Computed values

| Formula | Symmetry | System | Functional | Remark | Workfunction [eV] |
|---|---|---|---|---|---|
| PdCo₂Ta₄Se₁₂ | - | neutral Ta on the Co site in a sheet, 38-atom cell | HISS | doubtful: the k-mesh, or the interpolation on it, may be too coarse | 5.13 |
| Co₂ZnSi (110) surface | No. 123 | 11.4 Å film | DFT-r2SCAN | - | 4.90 |
| ScZrPtPd (110) surface | No. 216 | 4.6 Å film | r²SCAN+SOC | - | 3.65 |
| Sr₃AgIn | - | (001)-oriented film, about 11 Å thick ({110} on the underlying tetragonal axes), with Sn for the outermost In | DFT-HSE06 | - | 3.00 |
| Mg₂YPd₄Al (101̄0) surface | No. 166 | 3.9 Å film | DFT-PBEsol | - | 3.59 |
| ScTe₃ | - | neutral Te vacancy (6-fold site) in a sheet, 32-atom cell | DFT (LDA) | doubtful | 4.91 |
| VTe4 | P4/nbm | sheet, 2 layers | r²SCAN+D3(BJ) | - | 5.05 |
| Zr₂AgIn (110) surface | No. 123 | 6.6 Å film | r²SCAN+rVV10 | - | 3.96 |
| Ba₂SrPd (010) surface | No. 71 | 12.1 Å film | DFT-r2SCAN | - | 2.27 |
| Ta2VFe | Fm-3m | (110) surface, 4.3 Å film | DFT-PBEsol | - | 4.55 |
| Rh₄Cu (110) surface | No. 87 | 12.6 Å film | HISS | - | 4.61 |
| Sr₄Mg₃ (101) surface | No. 139 | 8.1 Å film | DFT-PBEsol | - | 2.59 |